First-principles data

r2SCAN gives Sc4Ir2CuAgAl8 (Cm) an average distance d$_{avg}$ from Cu to the 9 nearest atoms of 2.615 Å and an average distance d$_{avg}$ from Ag to the 9 nearest atoms of 2.721 Å.